Crystal; Symmetry; Case; Functional; Remark; Result
In₂SSeTe; Cm, monoclinic; sheet, N = 2 layers; TASK; doubtful; E_vac − E_VBM 5.00 eV
ordered Mg₀.₅Zn₁.₅SnO₄; Imm2, orthorhombic; neutral O vacancy (next to 1 Sn and 3 Zn), 28-atom cell, μ_i = μ_i(pure element); DFT (r2SCAN); -; formation enthalpy 4.36 eV
(112̄0) O₃PbSn surface; R3̄c, rhombohedral; thickness t = 5.8 Å; hybrid DFT (HSE06); -; "avg. NN distance r_NN 2.035 Å; extent of the slab's atomic coordinates along the surface normal 4.466 Å; closest atom–atom distance 1.978 Å"
(110) MgTiZn₂ surface; Fm3̄m, cubic; thickness t = 11.1 Å; DFT (PBEsol); -; γ_surf 1.36 J m⁻²
AuSSe₂SrY; Pm, monoclinic; -; DFT (PBEsol); -; cell volume per atom 24.4 Å^3/atom
As₃BiLi₄Mg₄; P4̄3m, cubic; -; PET-OMAD-S (machine-learned potential); -; E_form -0.64 eV atom⁻¹
As₃S₂TeY₆; C2/m, monoclinic; neutral S vacancy, 36-atom supercell; r²SCAN+SOC; -; D(E) averaged from about 0.4 eV below to about 0.4 eV above E_F 0.341 states/eV per atom
CaNi2O5; Pmmn; (100) surface, 7.2 Å film; DFT (r2SCAN); -; net magnetic moment μ 0.25 μB per atom
Y8CTe3S3; R-3m; -; DFT (LDA); -; D(E) averaged from about 0.4 eV below to about 0.4 eV above E_F 0.457 states/eV per atom
(112̄0) CuLa₂NiO₆ surface; R3̄, rhombohedral; thickness t = 8.2 Å; hybrid DFT (HSE06); -; D(E) averaged from about 0.2 eV below to about 0.2 eV above E_F 0.137 states/eV per atom
(101̄0) MgN₂Ti surface; R3̄m, rhombohedral; thickness t = 4.3 Å; r²SCAN+D3(BJ); -; workfunction 3.94 eV
(100) CrMoW surface; P4/nmm, tetragonal; thickness t = 4.6 Å; DFT (PBEsol); -; workfunction 4.12 eV
Ag₅Pt₇; P2/m, monoclinic; -; hybrid DFT (HSE06); -; D(E) averaged from about 0.4 eV below to about 0.4 eV above E_F 0.585 states/eV per atom
(101̄0) Al₄PtSi surface; R3̄m, rhombohedral; thickness t = 6.1 Å; DFT (PBEsol); -; D(E) averaged from about 0.2 eV below to about 0.2 eV above E_F 0.344 states/eV per atom
Al₃B₂Fe₄; P4/mmm, tetragonal; substitutional Si impurity at the Al site (next to 2 Al, 4 B and 8 Fe), substituted fraction x = 1/12; DFT (PBEsol); -; D(E) averaged from about 0.4 eV below to about 0.4 eV above E_F 0.497 states/eV per atom
(112̄0) O₆PbRuTe surface; P312, trigonal; thickness t = 5.3 Å; hybrid DFT (HSE06); -; computed band gap 1.56 eV
In₃Te₄TlZr; P1̄, triclinic; -; DFT (PBEsol); -; ΔH_mix relative to Tl₄ZrTe₄ (C2/m) and In₄ZrTe₄ (C2/m) -0.086 meV per atom
(110) PbSe₂Sr surface; P4/mmm, tetragonal; thickness t = 12.3 Å; r²SCAN+SOC; doubtful: it includes the strain energy of another functional's geometry; γ_surf 0.22 J m⁻²
Rb2WF4Cl2; C2/m; -; DFT (r2SCAN); -; cell volume per atom 21.4 Å^3/atom
F₆Li₂W; P3̄1m, trigonal; neutral F vacancy, 27-atom supercell; DFT (r2SCAN); -; "avg. 1NN radial relaxation around the defect (+ outward, − inward) 0.124 Å; largest displacement magnitude among host-lattice atoms 0.520 Å"
CoAgAl2; I-4m2; (100) surface, 11.0 Å film; v2-sregTM; -; computed band gap 0.00 eV
Sc5Al3; P4/mmm; -; DFT (r2SCAN); -; "lattice parameter a 3.126 Å; lattice constant c 16.98 Å"
Cd5Se3Te2; I-4m2; (100) surface, 8.8 Å film; hybrid DFT (HSE06); -; E_vac − E_VBM 5.92 eV
Fr4NaLi3Te4; I-42m; -; DFT (PBEsol); -; electron effective mass 0.19 mₑ
(110) AgCa₅Pd₄ surface; P4/mmm, tetragonal; thickness t = 5.0 Å; DFT (r2SCAN); -; workfunction 2.77 eV
Ba₂MgO₇Si₂; C2/c, monoclinic; substitutional Fe impurity at the Si site, substituted fraction x = 1/8; optB88-vdW; -; computed highest occupied to lowest unoccupied eigenvalue gap 0.716 eV
Hf₅PdSbTi; Pmm2, orthorhombic; -; LAK; doubtful: it includes the strain energy of another functional's geometry; ΔH_mix relative to Ti₆PdSb (Pm3̄) and Hf₆PdSb (Pm3̄) 14.04 meV per atom
Hf2CN4; P-3m1; -; optB88-vdW; without LO-TO splitting; highest Γ-point phonon frequency 2028 cm⁻¹
MgSn₂; R32, rhombohedral; neutral Sn vacancy (next to 6 Mg and 6 Sn), 24-atom simulation cell, Sn-rich chemical potentials; DFT (r2SCAN); doubtful: it includes the strain energy of another functional's geometry; formation enthalpy 0.07 eV
(100) Br₄CaK₂ surface; C2/m, monoclinic; thickness t = 12.2 Å; DFT (r2SCAN); -; γ_surf 0.15 J m⁻²
Co₂Cr₂Ni₃Pt; Fmmm, orthorhombic; -; DFT (PBEsol); doubtful; "D(E) averaged from about 0.4 eV below to about 0.4 eV above E_F 1.218 states/eV per atom; spin polarization around the Fermi energy 67.84 %; Hill shear modulus 135.2 GPa; Hill-averaged Young's modulus 338.0 GPa; largest normal-mode wavenumber at the simulation cell's Brillouin-zone center 301.3 cm⁻¹; highest spin magnetic moment among all atomic sites 2.055 Bohr magnetons"
ordered AgGa₂AsSe₁.₅S₀.₅; C2, monoclinic; -; PET-OMat-S (machine-learned potential); -; incompressibility 54 GPa